{"formula": "tetragonal V2ReO6", "sg": "#136", "xc": "r2SCAN", "lead of parallel spins over the best other order [meV per magnetic atom]": 17}
{"formula": "orthorhombic NiMn2Cl6", "sg": "#58", "xc": "r²SCAN+U", "lead of parallel spins over the best other order [meV per magnetic atom]": -39}
{"formula": "monoclinic LiNiFeO3", "sg": "#6", "xc": "r²SCAN+U", "lead of parallel spins over the best other order [meV per magnetic atom]": -96}
{"formula": "orthorhombic Ir2NiSi", "sg": "#62", "xc": "r2SCAN", "lead of parallel spins over the best other order [meV per magnetic atom]": -5}
{"formula": "cubic KCo2F6", "sg": "#216", "xc": "r²SCAN+U", "lead of parallel spins over the best other order [meV per magnetic atom]": -115}
{"formula": "monoclinic Fe2Mo3O12", "sg": "#6", "xc": "r²SCAN+U", "lead of parallel spins over the best other order [meV per magnetic atom]": -4.4}
{"formula": "CoMnSi2N4", "sg": "P2221", "xc": "r2SCAN", "lead of parallel spins over the best other order [meV per magnetic atom]": -295}
{"formula": "monoclinic RbMnO2", "sg": "#12", "xc": "r²SCAN+U+rVV10", "lead of parallel spins over the best other order [meV per magnetic atom]": -38.2}
{"formula": "triclinic RbCrI3", "sg": "#2", "xc": "r²SCAN+rVV10", "lead of parallel spins over the best other order [meV per magnetic atom]": -5}
{"formula": "FeO(OH)", "sg": "Fdd2", "xc": "r²SCAN+U", "lead of parallel spins over the best other order [meV per magnetic atom]": -176}
{"formula": "hexagonal Ni2MnS3", "sg": "#193", "xc": "r2SCAN", "lead of parallel spins over the best other order [meV per magnetic atom]": -132}
{"formula": "tetragonal Ca2Mn5Ga3", "sg": "#139", "xc": "r2SCAN", "remark": "the magnetic order is undecided", "lead of parallel spins over the best other order [meV per magnetic atom]": -96}